Crystal & Space group & System & Functional & Remark & Result \\
\hline
GaN(10-10), with one NH2 on each top Ga and one H on each top N & - & band of the N-H stretch of weakly hydrogen-bonded NH bonded to Ga and Si (one mode per cell) at the reacting site after the step N-H* + SiMe3(NMe2) → N-SiMe3* + HNMe2, 1.0 nm² cell & PBEsol & another conformer than in r2SCAN+rVV10; the product may have lower forms & harmonic wavenumber 3275 cm-1 \\
α-Al2O3 & R-3c & N on O's site next to a vacancy of O, charge 0, C1 symmetry, local vibrational mode: the only one & RPBE at r²SCAN's lattice & its lab check passed, but had no case like this & harmonic wavenumber 926 cm-1 \\
clean Mo(110) & - & band of the torsion of CH3 bonded to three Mo (one mode per cell) at the reacting site after the step OMe* → O* + CH3* (earlier: OMe is adsorbed alone), cell area 1.1 nm² & rev-vdW-DF2 & such values missed their lab check in r2SCAN+rVV10; the product may have lower forms & harmonic wavenumber 417 cm-1 \\
alpha-cristobalite SiO2 (101) surface carrying 4.9 × 10¹⁴ single silanols/cm² & - & band of the O-H stretch of weakly hydrogen-bonded OH bonded to Si (the higher in wavenumber of 2 such; 2 modes per cell) at the reacting site before the step Zr-O-H* + HfCl4 → Zr-O-HfCl3* + HCl (earlier: ZrCl4 binds at O-H and loses Cl as HCl, then H2O replaces the grafted group's Cl with OH, releasing HCl (three times)), cell area 1.6 nm² & PBEsol & such values missed their lab check in r2SCAN+rVV10 & harmonic wavenumber (intensity-weighted mean) 3604 cm-1 \\